| formula | case | functional | remark | result |
|---|---|---|---|---|
| Cu(100) whose terrace holds 1.0 I atoms per nm² | etch step *CuI + *I → CuI2(g) (the Cu is an adatom, and takes I from the terrace), simulation cell with a 1.01 nm² cross-section parallel to the surface | transition-state theory on RPBE//r²SCAN+rVV10 | not checked against measurements; a higher saddle may lie on the way; the products lie above the transition state | base-10 logarithm of the rate constant over the barrier, in s⁻¹, at 25 °C 10.2; base-10 logarithm of the rate constant over the barrier, in s⁻¹, at 250 °C 11.0; base-10 logarithm of the rate constant over the barrier, in s⁻¹, at 600 °C 11.5 |
| amorphous indium-zinc oxide (1:3 In:Zn) | O atom (bonded to 4 Zn; 3.56 Å from the defect) at interstitial H (charge +1; as a hydroxyl; nearest metals Zn at 2.3 Å, Zn at 2.4 Å, Zn at 2.5 Å, Zn at 2.6 Å and Zn at 2.7 Å) | LAK on r²SCAN geometries | such values missed their lab check; a learned potential made the glass | C_Q(¹⁷O) -2.28 MHz |